{"compound": "RhIrPt", "space_group": "I4mm, tetragonal", "method": "r2SCAN", "states at Fermi level with spin-orbit coupling [per eV per atom]": 1.32, "cohesive energy with spin-orbit coupling [eV/atom]": 5.59}
{"compound": "Er3ONS2", "space_group": "C2/m", "method": "r2SCAN", "electrons per atom (filled shells, Er 5d)": 1.6, "band centre from the valence band top (filled shells, Er 5d) [eV]": -2.78, "electrons per atom (filled shells, O 2p)": 4.9, "band centre from the valence band top (filled shells, O 2p) [eV]": -3.02, "electrons per atom (filled shells, N 2p)": 4.1, "band centre from the valence band top (filled shells, N 2p) [eV]": -1.01}
{"compound": "CaSc2Pd2", "space_group": "P4/mbm", "method": "r2SCAN", "unscreened plasma energy of free electrons [eV]": 3.29, "lowest plasmon [eV]": 10.10, "plasmonic quality −ε1/ε2 at 633 nm": 0.44, "sunlight absorbed by an opaque piece [%]": 43, "daylight through a 10 nm film [%]": 43, "width of hyperbolic range [eV]": 0.00}
{"compound": "KMg₄(PO₄)₃", "space_group": "Pnnm, orthorhombic", "experimental value": "density 2.898 g/cm³ (orthorhombic, X-ray density)", "method": "r2SCAN", "energy above hull [meV/atom]": 0.0, "cohesive energy [eV/atom]": 5.41, "density [g/cm³]": 2.90}